Simulation summary

Compound, Case, Functional, Remark, Mean optical permittivity
"tetragonal HfO₂:Y,W (P42/nmc, 12.5% Y and 6.25% W relative to all cations)", "zero pressure, one Hf₂₆Y₄W₂O₆₄ SQS", LDA, "not checked against measurements; the tetragonal cell is distorted, and is tetragonal only on average", 5.22
"N/H anion-codoped Pca21 ZrO₂, N on 1.56% and H on 1.56% of the anion sublattice", "no external stress, supercell composition Zr₃₂O₆₂NH", LDA, not checked against measurements, 5.58
"Hf₀.₅Zr₀.₅O₂:Al,Gd (P21/c monoclinic), Al on 3.12% and Gd on 3.12% of cation sites, compensating vacancies on 1.56% of O sites", "zero pressure, one Hf₁₅Zr₁₅AlGdO₆₃ SQS", PBEsol, not checked against measurements, 5.05
monoclinic ZrO₂ of space group P21/c doped with Y at a 3.12% cation-site fraction and Cl at a 1.56% anion-site fraction, "zero pressure, one Zr₃₁YO₆₃Cl SQS", HSE06, not checked against measurements, 4.53
polar orthorhombic (Pca21) HfO2 with Sc on 12.5% of the cation sites and W on 6.25% of the cation sites, "stress-free, one quasi-random Hf26Sc4W2O64 cell", r2SCAN+rVV10, not checked against measurements, 4.88
polar orthorhombic ZrO₂ (space group Pca2_1) with 6.25% of the cations replaced by Sc and 3.12% of the anions replaced by Cl, "zero pressure, one Zr₃₀Sc₂O₆₂Cl₂ SQS", r2SCAN, not checked against measurements, 5.06
t-phase HfO₂ (P42/nmc) doped with 3.12% Al (cation-site basis) and 1.56% H (anion-site basis), "zero pressure, one Hf₃₁AlO₆₃H SQS", HSE06, "not checked against measurements; the tetragonal cell is distorted, and is tetragonal only on average", 4.37
"tetragonal Hf₀.₅Zr₀.₅O₂:Ca,Ta (P42/nmc, 6.25% Ca and 12.5% Ta relative to all cations)", "zero pressure, one Hf₁₃Zr₁₃Ta₄Ca₂O₆₄ SQS", r2SCAN, "not checked against measurements; the tetragonal cell is distorted, and is tetragonal only on average", 4.80
"Sr/Nb co-substituted Hf₀.₅Zr₀.₅O₂ (monoclinic, P21/c) with cation fractions of 6.25% and 12.5%, respectively", "zero pressure, one Hf₁₃Zr₁₃Nb₄Sr₂O₆₄ SQS", LDA, not checked against measurements, 5.31
polar orthorhombic (Pca21) Hf₀.₇₅Zr₀.₂₅O₂ with Ti on 3.12% of the cation sites, "zero pressure, one Hf₂₃Zr₈TiO₆₄ SQS", r2SCAN+rVV10, not checked against measurements, 4.88
Hf₀.₅Zr₀.₅O₂:Tm (6.25 cat%) in the monoclinic P21/c phase with compensating V_O on 1.56% of sites, "zero pressure, one Hf₁₅Zr₁₅Tm₂O₆₃ SQS", LDA, not checked against measurements, 5.05
"Sr/W co-substituted HfO₂ (monoclinic, P21/c) with cation fractions of 3.12% and 3.12%, respectively", "zero pressure, one Hf₃₀SrWO₆₄ SQS", r2SCAN, not checked against measurements, 4.61
"tetragonal Hf₀.₅Zr₀.₅O₂:Sr,W (P42/nmc, 6.25% Sr and 6.25% W relative to all cations)", "zero pressure, one Hf₁₄Zr₁₄Sr₂W₂O₆₄ SQS", HSE06, "not checked against measurements; the tetragonal cell is distorted, and is tetragonal only on average", 4.51
"Ca-doped t-Hf₀.₅Zr₀.₅O₂ (P42/nmc) with 3.12% cation substitution, 1.56% charge-compensating and 1.56% uncompensated O vacancies per O site", "zero pressure, one Zr₁₆Hf₁₅CaO₆₂ SQS", r2SCAN+rVV10, not checked against measurements, 5.08
"Hf₀.₇₅Zr₀.₂₅O₂ in the tetragonal P42/nmc structure with Gd replacing 6.25% of the cations, charge-balanced by vacancies on 1.56% of the O sites", "zero pressure, one Hf₂₃Zr₇Gd₂O₆₃ SQS", LDA, not checked against measurements, 5.25